When O8SiZr3 (I-42m, tetragonal) is calculated with AMSET (on r2SCAN's bands), the photodiode electron mobility μn is 4.5 cm2/V·s and the μh (photodiode) is 2.8 cm2/V·s.
We ran r2SCAN meta-GGA on Cd5STe4 (R3m, rhombohedral) and found that its magnetic moment per atom is 0.00 Bohr magnetons per atom.
We ran r2SCAN meta-GGA on Zr2FeGe2 (C2/m) and found that its width of the energy window where the principal components of Re ε differ in sign is 0.00 eV, its C* (CIE L*C*h) is 4, its lightness L* is 75, its a* value is 0.00, its yellowness (b*) is 4 and its smallest eigenvalue of the plasma frequency tensor is 1.82 eV.
We ran r2SCAN meta-GGA on BiPdSe (P2_13, cubic) and found that its heat of formation is -0.41 eV/atom.
When Ni2P4Sr (Fddd, orthorhombic) is calculated with phonons alone in r2SCAN, at 300 K, the electronic mean free path ℓ at T = 300 K from r²SCAN, with any spin–orbit coupling correction included is 6.6 nm and the resistivity due to electron-phonon scattering at 300 K is 42.04 μΩ cm.
We ran r2SCAN+rVV10 on the (001) surface of AgHg2AlTe4 (I-42m) and found that its E_surf is 0.24 J/m2.
We ran r2SCAN+rVV10 on SrAg4Sb2 (R-3m) and found that its calculated bandgap energy is 0.00 eV.
We ran HSE06 hybrid DFT on wurtsalt N2ZnZr and found that its calculated minimum direct band gap is 3.96 eV, its calculated band gap with SOC is 3.23 eV, its mass density is 6.26 g/cc and its energy above the convex hull of competing phases is -38 meV/atom.
When BaLa2O5Zn (I4/mcm, tetragonal) is calculated with r2SCAN with independent particles and HSE06's gap, at 589 nm, the birefringence at 589 nm (if below the direct band gap) is 0.019 and the refractive index n at 589 nm (below the direct band gap) is 2.07.
We ran r2SCAN meta-GGA on CuRhSm2 (P2_1/m, monoclinic) and found that its intermediate-to-maximum principal plasma frequency ratio is 0.93, its solar absorptivity of a planar surface is 43 %, its visible light transmission (VLT) at 10 nm film thickness is 24 %, its plasmonic quality factor −ε1/ε2 at 350 nm is 0.358, its optical reflectance for 350 nm light is 53 % and its variation of reflectance R with polarisation at 350 nm is 5 points.
We ran HSE06 hybrid DFT on LiO6ScSi2 pyroxene (C2/c, monoclinic) (remark: without LO-TO splitting) and found that its maximum zone-center phonon frequency (no LO-TO splitting) is 1094 cm^-1.
When Sr2SnO4 (Cmce) is calculated with r2SCAN meta-GGA, the mass density is 5.71 g/cc, the energy above the convex hull of competing phases is -10 meV/atom and the atomisation energy per atom is 5.24 eV/atom.
We ran r2SCAN meta-GGA on Hf3Sn (I4/mmm, tetragonal) and found that its shear modulus μ is 69 GPa and its Young's modulus is 172 GPa.
When the (130) surface of Ca3ZnO (Cmcm) is calculated with r2SCAN meta-GGA, the vacuum work function is 2.83 eV.
We ran r2SCAN+rVV10 on F2N2O4Xe (011) (P-1, triclinic) and found that its ionization potential (IP) is 7.59 eV.
We ran r2SCAN meta-GGA on Ti3NbIn2N2 (P3m1) and found that its shear modulus μ is 87 GPa and its Young's modulus is 220 GPa.